DFT results

Formula; Space group; Theory; Calculated minimum vertical gap between the valence and conduction bands [eV]
NbSBr3; P63/m; HSE; 1.93
ThSe2; #85; HSE; 1.78